DFT results

1. zincblende TeZn, Zn-site Ga, charge +1, no free-carrier scattering, 1e20 defects/cm³: r2SCAN + T-matrix and Boltzmann transport (remark: this method missed its lab check on dopants that give free carriers; the defect's scattering is probably a little low) mean phonon-defect scattering rate τ⁻¹ at a frequency of 0.5 THz 0.018 ns⁻¹, mean phonon-defect scattering rate τ⁻¹ at a frequency of 1 THz 0.36 ns⁻¹, mean phonon-defect scattering rate τ⁻¹ at a frequency of 1.5 THz 4.8 ns⁻¹, mean phonon-defect scattering rate τ⁻¹ at a frequency of 2 THz 7.5 ns⁻¹
2. ZnInGaO4 in R3m, Sr on In's site, ordered model, charge -1, no free-carrier scattering, 1e20 defects/cm³: PBEsol (partly with r2SCAN force constants) + T-matrix and Boltzmann transport (remark: the same calculation in r2SCAN missed its lab check on dopants that give free carriers; the defect's scattering is probably a little low; the real, disordered material conducts heat much less well) mean phonon-defect scattering rate τ⁻¹ at a frequency of 0.5 THz 0.0091 ns⁻¹, mean phonon-defect scattering rate τ⁻¹ at a frequency of 1 THz 0.12 ns⁻¹, mean phonon-defect scattering rate τ⁻¹ at a frequency of 1.5 THz 0.62 ns⁻¹, mean phonon-defect scattering rate τ⁻¹ at a frequency of 2 THz 31 ns⁻¹, mean phonon-defect scattering rate τ⁻¹ at a frequency of 3 THz 20 ns⁻¹, mean phonon-defect scattering rate τ⁻¹ at a frequency of 4 THz 14 ns⁻¹